Calculations on Zn₃Se₂Te [#21] with HSE yield a theoretical widest gap near the Fermi level of 2.035 eV and a theoretical gap between filled and empty levels of 2.035 eV.
With r²SCAN, we obtain for a neutral Si-on-Ni antisite in Nb2Ni3Si [R-3m] (24-atom cell) a mean outward shift of the defect site's first shell of neighbours of 0.006 Å and a largest shift of a host atom of 0.086 Å.
Calculations on SiGe [#4] with GGA-PBEsol yield a lattice constant a of 5.781 Å, a lattice constant b of 5.777 Å, a lattice constant c of 6.824 Å, a density of 4.403 g/cm³, a mean distance to the nearest neighbour of 2.405 Å and a β of the conventional cell of 90.45 °.
With r²SCAN, we obtain for Mn₃B₄ [#12] a lattice constant a of 4.204 Å, a lattice constant b of 12.88 Å, a lattice constant c of 2.943 Å, a density of 6.071 g/cm³, a mean distance to the nearest neighbour of 1.934 Å and a mean distance from Mn to its 7 nearest neighbours of 2.210 Å. When Mn3B4 (orthorhombic, Immm) is measured, the density is 5.98 g/cm³ (theoretical density).
With SevenNet-0 (machine-learned potential), we obtain for CuGaOS [#14] (remark: doubtful: it relaxed to a cell whose proportions differ from the given one's by over 8%) an energy of formation of -0.9 eV per atom.
With GGA-PBEsol, we obtain for TaMoN (112̄0) [#160] (7.4 Å thick film) a work function of 4.0 eV.
With HSE, we obtain for Cu₆Zn₅Ge (001) [#10] (12.7 Å thick film) a work function of 4.6 eV.
Calculations on Ti₂Ta₂Zn [#69] with HSE yield a density of states within about 0.2 eV of the Fermi level of 0.747 states/eV per atom.
Calculations on MnPtGe [#187] with TASK yield a density of states within about 0.4 eV of the Fermi level of 0.339 states/eV per atom, a spin polarisation near the Fermi level of -8.65 % and a largest spin moment on one atom of 4.192 μB.
With r²SCAN, we obtain for Cd₅HgSe₆ [#157] an energy of formation of -0.7 eV per atom.
Calculations on a neutral Pd vacancy in PdCuAl2 [P4/mmm] (32-atom cell) with GGA-PBEsol yield a density of states within about 0.4 eV of the Fermi level of 0.223 states/eV per atom.
With vdW-DF2, we obtain for Ta5W4Co [P4/mmm] a density of states within about 0.4 eV of the Fermi level of 0.748 states/eV per atom.
Calculations on TiIrP [P-62m] with GGA-PBEsol yield an energy of formation of -1.1 eV per atom.
With HSE, we obtain for Ru₃ZnSi₂ [#123] (remark: doubtful: it includes the strain energy of another functional's geometry) an energy of formation of -0.6 eV per atom.
With r²SCAN, we obtain for BaBeAsH [#156] a volume of 19 Å³ per atom.
Calculations on Co₂Pt₂Cu (010) [#44] (7.2 Å thick film) with GGA-PBEsol yield a net moment of 0.9 μB per atom.
With GGA-PBEsol, we obtain for a neutral Pt-on-Th antisite in ThPtIn [P-62m] (27-atom cell) a density of states within about 0.4 eV of the Fermi level of 0.566 states/eV per atom.
With r²SCAN, we obtain for cooperite (PtS) a lattice constant a of 3.496 Å and a lattice constant c of 6.111 Å. Measurements on it find a = 3.47, c = 6.11 Å (cooperite, 298 K, X-ray diffraction).
With r²SCAN, we obtain for a (101) film of Ca2ScPd3 (about 10 Å thick (on the ordered crystal's own axes), with Sr for the outermost Ca) a density of states within about 0.2 eV of the Fermi level of 0.582 states/eV per atom.
Calculations on a Pd atom occupying a Ti lattice site in TiS₂ [#141] (substitution level 1/8) with HSE yield a theoretical widest gap near the Fermi level of 0.401 eV and a theoretical gap between filled and empty levels of 0.401 eV. In experiments on undoped TiS2 (C6, P-3m1), the optical gap is 0.7 eV (298 K, Ti1+xS2, x near 0).
Calculations on CaZnGe [P63/mmc] with r²SCAN yield a volume of 22 Å³ per atom.
With r²SCAN, we obtain for Sn substituting for Ga (site 1 of 2) in Ga4Al3P7 [Imm2] (1 in 8) a theoretical widest gap near the Fermi level of 1.591 eV and a theoretical gap between filled and empty levels of 0.000 eV.
With WC, we obtain for Na₃LiWO₅ [#2] (remark: doubtful: it includes the strain energy of another functional's geometry) an energy of formation of -2.1 eV per atom.
Calculations on Zr₂Nb₂Ta₄SiGe₃ [#107] with GGA-PBEsol yield an energy of formation of -0.6 eV per atom.
Calculations on Ba4PbAt4 [C2/m] with HSE yield a shortest distance between two atoms of 3.386 Å.
With r²SCAN, we obtain for the (100) surface of TiRhSi [Pnma] (12.4 Å film) a density of states within about 0.2 eV of the Fermi level of 0.677 states/eV per atom.
With GAM, we obtain for a W atom occupying a Mo lattice site in Sn₂Mo₂S₇Te [#8] (substitution level 1/6) a density of states within about 0.4 eV of the Fermi level of 0.418 states/eV per atom.
Calculations on BaHfAs₂ [#166] with PET-OMat-S (machine-learned potential) yield a shear modulus (Hill average) of 37.52 GPa, a Young's modulus (Hill average) of 94.37 GPa, an elastic constant C11 of 107.5 GPa, an elastic constant C12 of 32.99 GPa, an elastic constant C13 of 47.25 GPa and an elastic constant C33 of 116.9 GPa.
Calculations on a Pb atom occupying an Al lattice site (site 1 of 3) in InAl₃B₂P₆ [#156] (substitution level 1/9) with r²SCAN yield a substitution energy of 3.0 eV.
Calculations on a Pt atom occupying an Au lattice site in AuNiSb [#216] (substitution level 1/8) with HSE yield a substitution energy of -0.5 eV.
With GGA-PBEsol, we obtain for Sn substituting for Al (next to 6 Al, 3 Mo and 3 Nb) in NbMo3Al2C2 [P3m1] (1 in 8) a substitution energy of 0.7 eV.
With HSE, we obtain for a Mg atom occupying a Ti lattice site in LN-type ZnTiO₃ (12.5% Mg doping) a theoretical widest gap near the Fermi level of 3.853 eV, a theoretical gap between filled and empty levels of 0.200 eV, a net spin moment of the cell of 2 μB and a largest spin moment on one atom of 0.193 μB. Experiment gives undoped ZnTiO3 (R-3) a band gap of 3.06 eV.